Computed values

compound	symmetry	system	functional	remark	result
L12 Ni3Mn	Pm-3m	-	DFT (PBEsol)	doubtful	mean Fermi velocity 2.402 10⁵ m/s
CoOPdS	R3m	-1% (11$\bar{2}$0) biaxial strain	LAK	-	mean Fermi velocity 5.425 10⁵ m/s; energy relative to the unstrained cell 2.923 meV/atom; mean in-plane stress, positive in tension -3.367 GPa
BiCd$_{2}$	Fmmm	-	DFT (PBE)	doubtful	mean Fermi velocity 9.589 10⁵ m/s
CoFeSe2	P-4m2	-	r2SCAN+rVV10	-	mean Fermi velocity 3.833 10⁵ m/s
CoAg3	Pmm2	+3% uniaxial strain along [100]	DFT (PBEsol)	doubtful	mean Fermi velocity 2.429 10⁵ m/s
L10 CuNi	-	-	WC	-	mean Fermi velocity 2.870 10⁵ m/s
CsCl-type MgPd	-	-	r2SCAN meta-GGA	doubtful	mean Fermi velocity 6.835 10⁵ m/s
EuMnO$_{2}$	R$\bar{3}$m	-	r2SCAN+rVV10	not the ground state	mean Fermi velocity 1.500 10⁵ m/s; largest spin moment on one atom 6.460 μB
L12 FeNi$_{3}$	Pm$\bar{3}$m	-	PW91	doubtful	mean Fermi velocity 3.274 10⁵ m/s
half-Heusler ErNiSb	F-43m	-1.5% biaxial strain in the (001) plane	DFT (PBEsol)	-	mean Fermi velocity 0.513 10⁵ m/s; spin polarisation near the Fermi level -92.67 %; largest spin moment on one atom 2.636 μB; mean in-plane stress, positive in tension -3.378 GPa
FeMnNi	Imm2	ε$_{biax}$ = +2.4% in the (001) plane, all other strains zero	vdW-DF-cx	doubtful	mean Fermi velocity 2.136 10⁵ m/s
AuAg2	Fm-3m	-	DFT (PBEsol)	-	mean Fermi velocity 10.84 10⁵ m/s; elastic constant C11 91.04 GPa; elastic constant C12 98.94 GPa; elastic constant C44 0.14 GPa
AlCu3	Pmm2	-	vdW-DF	doubtful	mean Fermi velocity 9.508 10⁵ m/s
GeHf$_{2}$Si	Pmmm	in the Ti$_{2}$SiGe lattice	DFT (PBE)	doubtful	mean Fermi velocity 5.671 10⁵ m/s
Ti$_{3}$Zn	Pm$\bar{3}$m	-	PW91	doubtful	mean Fermi velocity 1.826 10⁵ m/s
GeSn	P6$_{3}$/mmc	-	r2SCAN meta-GGA	-	mean Fermi velocity 9.859 10⁵ m/s; energy relative to the Cm structure 210.4 meV/atom
FePbRu$_{2}$	Fm$\bar{3}$m	-	r2SCAN meta-GGA	-	mean Fermi velocity 4.505 10⁵ m/s; largest spin moment on one atom 3.299 μB
Mo$_{3}$Pd	Pm$\bar{3}$m	-	DFT (PBE)	doubtful	mean Fermi velocity 5.684 10⁵ m/s
CuCl2	P4/mmm	-	r2SCAN+D3(BJ)	-	mean Fermi velocity 4.786 10⁵ m/s
Ag$_{2}$InSn	Cmmm	-	r2SCAN+rVV10	-	mean Fermi velocity 11.96 10⁵ m/s
MoN$_{2}$Ti	P$\bar{3}$m1	-	DFT (PBEsol)	-	mean Fermi velocity 3.767 10⁵ m/s
NbAl2	Fm-3m	-	r2SCAN meta-GGA	doubtful	mean Fermi velocity 4.152 10⁵ m/s
In$_{2}$NSb	R3m	-	DFT (PBEsol)	doubtful	mean Fermi velocity 5.201 10⁵ m/s
Al$_{2}$Ca	I4/mmm	in the CaCd$_{2}$ lattice	AM05	-	mean Fermi velocity 8.475 10⁵ m/s
GaInS$_{2}$	P4/mmm	-	DFT (PBEsol)	doubtful	mean Fermi velocity 8.311 10⁵ m/s
indium arsenide	P4/nmm	-	DFT-LDA	-	mean Fermi velocity 5.186 10⁵ m/s
AgCoRu$_{2}$	Pmmm	-	DFT (PBEsol)	doubtful	mean Fermi velocity 2.544 10⁵ m/s
4H-Au	P63/mmc	-	vdW-DF-cx	-	mean Fermi velocity 12.98 10⁵ m/s
CoNiPdRu	Pmmm	in the FeCoPdNi lattice	DFT (PBE)	-	mean Fermi velocity 2.567 10⁵ m/s; spin polarisation near the Fermi level -14.18 %; largest spin moment on one atom 1.603 μB
Sb	P63/mmc	-	PBEsol+D3(BJ)	-	mean Fermi velocity 11.07 10⁵ m/s
SiYb	Cmcm	+1.6% [100] uniaxial strain, lateral dimensions fixed	WC	doubtful	mean Fermi velocity 0.683 10⁵ m/s
Ag$_{2}$PdSn	P3m1	in the Ag$_{2}$CuSn lattice	DFT (PBEsol)	doubtful	mean Fermi velocity 7.920 10⁵ m/s